At the r2SCAN meta-GGA level, SnVNb6 (Pm-3) shows a V spin moment magnitude (with SOC) of 1.22 Bohr magnetons and a net spin moment with SOC of 0.73 μB per formula unit.

According to r2SCAN+rVV10, ThGdKTe6 (Amm2) has a Gd spin moment magnitude (with SOC) of 7.03 Bohr magnetons and a net spin moment with SOC of 7.00 μB per formula unit.

According to r2SCAN meta-GGA, Sn2CoTa6 (P-62m) has a Co spin moment magnitude (with SOC) of 0.39 Bohr magnetons.

According to r2SCAN meta-GGA, W3Gd2Ba6O18 (R-3m) has a Gd spin moment magnitude (with SOC) of 6.78 Bohr magnetons and a net spin moment with SOC of 13.95 μB per formula unit.